| formula | symmetry | case | method | mean distance to the nearest neighbour [Å] | shortest distance from B to its first shell of neighbours [Å] | longest distance from B to its first shell of neighbours [Å] |
|---|---|---|---|---|---|---|
| FeCoB | Cm | +1.6% strain along [010], no Poisson relaxation | GGA-PBEsol | 2.104 | 2.049 | 2.162 |